DFT results

* amorphous In-Ga-Zn oxide (In:Ga:Zn = 3:2:1), O atom (bonded to 2 In and 2 Ga; 3.39 Å from the defect) at interstitial H (charge -1; as a hydroxyl; nearest metals Zn at 2.4 Å, Ga at 2.4 Å, Ga at 2.5 Å, Ga at 2.7 Å and In at 2.9 Å): HSE06 on r2SCAN geometries (remark: such values missed their lab check; a learned potential made the glass; metals trap two of the electrons, and in HSE06 such forms are almost never as stable as charge +1; includes a lasting rearrangement of the glass) quadrupole coupling C_Q of ¹⁷O -3.13 MHz
* 2H-aluminum nitride, pair made of a vacant nitrogen site and hafnium incorporated on the aluminum sublattice, charge -1, spin 1/2, about C1 symmetry, nucleus: Al with 4 N at 1.87 to 1.90 Å, 5.28 Å from the atom with the most spin: r2SCAN on HSE06 geometries (remark: the isotropic part lacks core polarization) isotropic ²⁷Al hyperfine coupling a 29.3 MHz, axial ²⁷Al hyperfine coupling b (A∥ = a + 2b) 2.05 MHz
* single W adatom on Ta(110) with Ti in a quarter of its top layer: transition-state theory on RPBE with PBEsol's prefactor (remark: not checked against measurements; the added element's arrangement is assumed) rate per path of hopping in the easiest direction (25 °C) 0.019 s⁻¹, rate per path of hopping in the easiest direction (100 °C) 12 s⁻¹, rate per path of hopping in the easiest direction (250 °C) 20000 s⁻¹, rate per path of hopping in the easiest direction (400 °C) 1.2e+06 s⁻¹
* α-cristobalite SiO2(101) surface with 4.9 single silanol groups per nm², C atom (in C4H12N2P; bonded to 3 H and N; one of 4 alike) of the adsorbed product of the step O-H* + P(NMe2)3 → O-P(NMe2)2* + HNMe2, coverage 0.61 per nm²: HSE06 ΔSCF on r2SCAN+rVV10 geometries (remark: its lab check passed, but had no case like this; the product may have lower forms) core-level C 1s binding energy (from the vacuum level of the adsorbate-free surface, calibrated to one measured line) 291.55 eV
* Ru (ruthenium) [P6_3/mmc], interstitial nitrogen atom paired with a substitutional sulfur atom on the ruthenium site, 96-site supercell, 4.33 Å apart, sharing 1 host neighbour, N beside 5 Ru: DFT-r2SCAN (remark: not checked against measurements; the interaction reaches far, so further shells and periodic images may matter) binding energy (positive if they attract) 0.387 eV
* B3 aluminum arsenide, chromium incorporated on the aluminum sublattice, in its lowest form at each charge: DFT-HSE06 (remark: not checked against measurements) change in formation energy at a hydrostatic volume change of -1.5% (charge 0) 9 meV, change in formation energy at a hydrostatic volume change of +1.5% (charge 0) -10 meV, change in formation energy at -2% biaxial strain in the (001) plane in the most favourable orientation (charge 0) -103 meV, change in formation energy at +2% biaxial strain in the (001) plane in the most favourable orientation (charge 0) -91 meV, change in formation energy at -1% strain under uniaxial stress along [110] in the most favourable orientation (charge 0) -14 meV, change in formation energy at +1% strain under uniaxial stress along [110] in the most favourable orientation (charge 0) -54 meV
* wurtzite zinc oxide [P6_3mc], tellurium incorporated on the oxygen sublattice, net spin 0 μB at charge +6 and 1 μB at charge +5: DFT-HSE06 (remark: the same atoms are lower as another defect; it has rearranged away from the named sites; one charge is never the lowest (negative U); an unsure charge correction; one vibration describes it poorly; such barriers missed their lab check, and real ones can be far lower) classical capture barrier from the configuration-coordinate curves (hole capture at charge +5) 0.41 eV
* amorphous oxide of In and Zn in the atomic ratio 1:1, O atom (neighbours Zn at 1.93 Å (which has 4 O), Zn at 1.95 Å (4 O), Zn at 2.17 Å (4 O), In at 2.20 Å (5 O); 2.61 Å from the defect) at an O vacancy (charge +2; the missing O was bonded to 1 In and 3 Zn; nearest metals In at 1.9 Å, Zn at 2.2 Å, Zn at 2.6 Å, Zn at 3.0 Å and Zn at 3.3 Å): r2SCAN with half a core hole (remark: such values missed their lab check; a learned potential made the glass; includes a lasting rearrangement of the glass) shift of the onset of the O K-edge absorption (relative to the same atom without the defect) 0.55 eV, shift of the centroid of the O K-edge absorption (relative to the same atom without the defect) 0.16 eV
* low-density amorphous InGaZnO4 (5.24 g/cm³), In atom (bonded to 6 O; to 5 O without the defect; 2.60 Å from the defect) at interstitial H (charge +1; as a hydroxyl; nearest metals Ga at 2.4 Å, In at 2.6 Å, Zn at 2.7 Å, Ga at 2.9 Å and Zn at 3.4 Å): LAK on r2SCAN geometries (remark: such values missed their lab check, which had only other elements; a learned potential made the glass; the sign means little, as η is near 1) quadrupole coupling C_Q of ¹¹⁵In 241 MHz
* the gas-phase reaction Rh(C5Me5)(chd) + NH3 → Rh(NH2)(chd) + C5Me5H, chd: 1,3-cyclohexadiene: PBE0-D3(BJ) (remark: not checked against measurements) reaction entropy at 298 K and 1 bar 52 J/(mol K)
* hydroxylated α-Al2O3(0001) slab carrying 15.3 bridging OH groups per square nanometer of surface, surface O atom (bonded to 2 Al, and to Al of the adsorbate; level with the adsorbate-free surface's top heavy atom) beside the adsorbed product of the step O-AlMeCl* + O3 → O-AlCl(OOOMe)* (earlier: AlMe2Cl monomer binds at O-H and loses Me as CH4), coverage 0.73 per nm²: r2SCAN ΔSCF on r2SCAN+rVV10 geometries (remark: its lab check passed, but had no case like this; the product may have lower forms) core-level O 1s binding energy (from the vacuum level of the adsorbate-free surface, calibrated to one measured line) 534.10 eV, core-level O 1s binding-energy shift (relative to the substrate's own line) -0.14 eV, initial-state part of the O 1s shift (relative to the substrate's own line) -0.55 eV, final-state (screening) part of the O 1s shift (relative to the substrate's own line) 0.41 eV
* SiO2 with an underlying Si3N4 layer, Si atom (bonded to 4 N at 1.64 to 1.84 Å; 1.6 Å from the defect's centre; 3.9 Å into the amorphous Si3N4 from the interface) at an N dangling bond (backed by two Si) (charge -1; 4.4 Å into the amorphous Si3N4 from the interface) in a stack: HSE06 ΔSCF (remark: atoms' shifts narrowly missed their lab check; one small model of the interface; the frozen core made Si's shifts 12% too large in test molecules) core-level Si 2p binding-energy shift (relative to the same atom without the defect) -1.38 eV
* hydrogenated amorphous silicon-carbon alloy (a-SiC:H) with 42 at.% H (model composition Si40C44H60), reaction Si-Si + H2S → Si-SH + H-Si of one molecule with one Si-Si bond, at one 2.39 Å bond picked as typical, with the attacked Si bonded to 1 H, 2 C and 1 Si, and the leaving Si to 2 C and 2 Si at angles of 95°, 115° and 130° to the bond: r2SCAN+rVV10 (remark: not checked against measurements; the glass is a bond-switching model) energy of the molecule beside the bond before it reacts (relative to the free gas and the empty glass) 0.33 eV
* amorphous 2:1:3 indium-gallium-zinc oxide, In atom (with a share of the trapped electrons; neighbours O at 2.09, 2.13, 2.30 and 2.39 Å; nearest metal Zn at 2.49 Å; 4.04 Å from the defect) at interstitial H (charge -1; as a hydroxyl; nearest metals In at 2.3 Å, In at 2.5 Å, Zn at 2.5 Å, Zn at 2.6 Å and Zn at 2.7 Å): LAK on r2SCAN geometries (remark: such values missed their lab check, which had only other elements; a learned potential made the glass; metals trap two of the electrons, and in HSE06 such forms are almost never as stable as charge +1) quadrupole coupling C_Q of ¹¹⁵In -482 MHz, field-gradient asymmetry η 0.13
* bare Mo(110), band of the symmetric Mo-Cl stretch of Cl bonded to two Mo (one mode per cell) at the reacting site after the step MoCl5 → MoCl4* + Cl*, 1.1 nm² cell: r2SCAN+rVV10 (remark: such values missed their lab check in r2SCAN+rVV10; the product may have lower forms) harmonic wavenumber 308 cm-1
* reaction Ir(hfac)(CO)2* → Ir(CO)2* + hfac* on Ir(111) precovered with 5.6 NH per nm², 1.61 nm² cell, hfac: hexafluoroacetylacetonate: RPBE//rev-vdW-DF2 (remark: the layer rearranges into a lower form than its reference; the layer has a lower arrangement that the search missed; the barrier may be too high, as the path starts above the reactants' lowest state; counts from the reactant's rearranged layer; the top may be too high, as its layer is in a higher form than the reactant's; the search may have missed a lower arrangement of the layer) activation barrier from the adsorbed reactant 2.49 eV